Tl₃AtF₂ in P2₁/m
functional: r2SCAN shifted to the HSE06 gap+SOC
computed absorption onset energy minus bandgap: 0.29 eV
E_onset (direct absorption, α = 10/μm): 2.56 eV
absorption coefficient at 589 nm from direct transitions: 0.00 per μm
ideal solar conversion efficiency of a 0.5 micron thick PV cell without phonon-assisted absorption: 14.0 %

Mg₃₀CrTiO₃₂ in P4/mmm
functional: r2SCAN+U shifted to the HSE06 gap
computed absorption onset energy minus bandgap: 1.47 eV
E_onset (direct absorption, α = 10/μm): 6.41 eV
absorption coefficient at 589 nm from direct transitions: 0.018 per μm
ideal solar conversion efficiency of a 0.5 micron thick PV cell without phonon-assisted absorption: 0.9 %

Cs₄GeTe₆ in P2₁/c
functional: r2SCAN+rVV10 shifted to the HSE06 gap
computed absorption onset energy minus bandgap: 0.07 eV
E_onset (direct absorption, α = 10/μm): 2.08 eV
absorption coefficient at 589 nm from direct transitions: 11 per μm
ideal solar conversion efficiency of a 0.5 micron thick PV cell without phonon-assisted absorption: 26.9 %

bismuth diselenide in C2/m
functional: r2SCAN shifted to the HSE06 gap+SOC
computed absorption onset energy minus bandgap: 0.18 eV
E_onset (direct absorption, α = 10/μm): 1.36 eV
absorption coefficient at 589 nm from direct transitions: 44 per μm
ideal solar conversion efficiency of a 0.5 micron thick PV cell without phonon-assisted absorption: 22.5 %

NaV₅Br₁₂ in P1
functional: r2SCAN+U+rVV10 shifted to the HSE06 gap
computed absorption onset energy minus bandgap: 0.06 eV
E_onset (direct absorption, α = 10/μm): 1.55 eV
absorption coefficient at 589 nm from direct transitions: 0.00 per μm
ideal solar conversion efficiency of a 0.5 micron thick PV cell without phonon-assisted absorption: 16.2 %

Cr₂UTcO₈ in Cmmm
functional: r2SCAN+U shifted to the HSE06 gap
computed absorption onset energy minus bandgap: 0.66 eV
E_onset (direct absorption, α = 10/μm): 2.25 eV
absorption coefficient at 589 nm from direct transitions: 6.9 per μm
ideal solar conversion efficiency of a 0.5 micron thick PV cell without phonon-assisted absorption: 15.8 %

lead(II) oxide in Pnma
functional: r2SCAN+rVV10 shifted to the HSE06 gap
computed absorption onset energy minus bandgap: 0.28 eV
E_onset (direct absorption, α = 10/μm): 3.17 eV
absorption coefficient at 589 nm from direct transitions: 0.00 per μm
ideal solar conversion efficiency of a 0.5 micron thick PV cell without phonon-assisted absorption: 5.9 %

Li₃Sc₂USe₆ in C2/m
functional: r2SCAN shifted to the HSE06 gap
computed absorption onset energy minus bandgap: 0.03 eV
E_onset (direct absorption, α = 10/μm): 1.17 eV
absorption coefficient at 589 nm from direct transitions: 4.4 per μm
ideal solar conversion efficiency of a 0.5 micron thick PV cell without phonon-assisted absorption: 28.4 %

Bi₆GeTe₁₀ in R3̄m
functional: r2SCAN+rVV10 shifted to the HSE06 gap
computed absorption onset energy minus bandgap: 0.16 eV
E_onset (direct absorption, α = 10/μm): 1.40 eV
absorption coefficient at 589 nm from direct transitions: 100 per μm
ideal solar conversion efficiency of a 0.5 micron thick PV cell without phonon-assisted absorption: 26.6 %

TaMo₂O₈ in Cm
functional: r2SCAN+U shifted to the HSE06 gap
computed absorption onset energy minus bandgap: 0.23 eV
E_onset (direct absorption, α = 10/μm): 2.38 eV
absorption coefficient at 589 nm from direct transitions: 0.90 per μm
ideal solar conversion efficiency of a 0.5 micron thick PV cell without phonon-assisted absorption: 17.5 %

AcMn2SnO6 in P1
functional: r2SCAN+U shifted to the HSE06 gap
computed absorption onset energy minus bandgap: 0.11 eV
E_onset (direct absorption, α = 10/μm): 2.73 eV
absorption coefficient at 589 nm from direct transitions: 0.00 per μm
ideal solar conversion efficiency of a 0.5 micron thick PV cell without phonon-assisted absorption: 8.1 %

CoMnSeO₆ in C2/c
functional: r2SCAN+U shifted to the HSE06 gap
computed absorption onset energy minus bandgap: 0.19 eV
E_onset (direct absorption, α = 10/μm): 2.18 eV
absorption coefficient at 589 nm from direct transitions: 7.7 per μm
ideal solar conversion efficiency of a 0.5 micron thick PV cell without phonon-assisted absorption: 23.5 %

InCr₅S₈ in P1
functional: r2SCAN shifted to the HSE06 gap
computed absorption onset energy minus bandgap: 0.12 eV
E_onset (direct absorption, α = 10/μm): 1.94 eV
absorption coefficient at 589 nm from direct transitions: 16 per μm
ideal solar conversion efficiency of a 0.5 micron thick PV cell without phonon-assisted absorption: 25.4 %

Rb₂(O₂)(OH) in Fmmm
functional: r2SCAN shifted to the HSE06 gap
computed absorption onset energy minus bandgap: 0.21 eV
E_onset (direct absorption, α = 10/μm): 3.73 eV
absorption coefficient at 589 nm from direct transitions: 0.00 per μm
ideal solar conversion efficiency of a 0.5 micron thick PV cell without phonon-assisted absorption: 3.4 %

C14H14F3NO3 in P-1
functional: r2SCAN+rVV10 shifted to the HSE06 gap
computed absorption onset energy minus bandgap: 0.10 eV
E_onset (direct absorption, α = 10/μm): 2.94 eV
absorption coefficient at 589 nm from direct transitions: 0.00 per μm
ideal solar conversion efficiency of a 0.5 micron thick PV cell without phonon-assisted absorption: 4.6 %

AgP₂O₆ in Cmcm
functional: r2SCAN shifted to the HSE06 gap
computed absorption onset energy minus bandgap: 0.04 eV
E_onset (direct absorption, α = 10/μm): 2.46 eV
absorption coefficient at 589 nm from direct transitions: 0.00 per μm
ideal solar conversion efficiency of a 0.5 micron thick PV cell without phonon-assisted absorption: 13.0 %

C₉H₉Br₂CuN₂ in C2/m
functional: r2SCAN+rVV10 shifted to the HSE06 gap
computed absorption onset energy minus bandgap: 0.05 eV
E_onset (direct absorption, α = 10/μm): 1.27 eV
ideal solar conversion efficiency of a 0.5 micron thick PV cell without phonon-assisted absorption: 28.7 %

Sr₂CaSnTe₄ in P2/m
functional: r2SCAN+rVV10 shifted to the HSE06 gap
computed absorption onset energy minus bandgap: 0.18 eV
E_onset (direct absorption, α = 10/μm): 2.80 eV
absorption coefficient at 589 nm from direct transitions: 0.00 per μm
ideal solar conversion efficiency of a 0.5 micron thick PV cell without phonon-assisted absorption: 12.8 %

KTiCl₄ in C2/c
functional: r2SCAN+U+rVV10 shifted to the HSE06 gap
computed absorption onset energy minus bandgap: 0.38 eV
E_onset (direct absorption, α = 10/μm): 4.71 eV
absorption coefficient at 589 nm from direct transitions: 0.00 per μm
ideal solar conversion efficiency of a 0.5 micron thick PV cell without phonon-assisted absorption: 3.1 %

ScVNi₂Sn₂ in Pmn2₁
functional: r2SCAN shifted to the HSE06 gap
computed absorption onset energy minus bandgap: 0.42 eV
E_onset (direct absorption, α = 10/μm): 1.14 eV
absorption coefficient at 589 nm from direct transitions: 67 per μm
ideal solar conversion efficiency of a 0.5 micron thick PV cell without phonon-assisted absorption: 13.2 %

PuSe₂I₂ in P1̄
functional: r2SCAN+rVV10 shifted to the HSE06 gap
computed absorption onset energy minus bandgap: 0.12 eV
E_onset (direct absorption, α = 10/μm): 1.21 eV
absorption coefficient at 589 nm from direct transitions: 13 per μm
ideal solar conversion efficiency of a 0.5 micron thick PV cell without phonon-assisted absorption: 25.7 %

Li₃Nb₄O₁₂ in P1
functional: r2SCAN shifted to the HSE06 gap
computed absorption onset energy minus bandgap: 0.09 eV
E_onset (direct absorption, α = 10/μm): 5.30 eV
absorption coefficient at 589 nm from direct transitions: 0.49 per μm
ideal solar conversion efficiency of a 0.5 micron thick PV cell without phonon-assisted absorption: 18.7 %

SrBiCoRuO₆ in Pc
functional: r2SCAN+U shifted to the HSE06 gap
computed absorption onset energy minus bandgap: 0.21 eV
E_onset (direct absorption, α = 10/μm): 2.34 eV
absorption coefficient at 589 nm from direct transitions: 0.91 per μm
ideal solar conversion efficiency of a 0.5 micron thick PV cell without phonon-assisted absorption: 18.6 %

KLi₂PaBr₈ in C2/m
functional: r2SCAN+rVV10 shifted to the HSE06 gap
computed absorption onset energy minus bandgap: 0.33 eV
E_onset (direct absorption, α = 10/μm): 3.52 eV
absorption coefficient at 589 nm from direct transitions: 0.00 per μm
ideal solar conversion efficiency of a 0.5 micron thick PV cell without phonon-assisted absorption: 4.5 %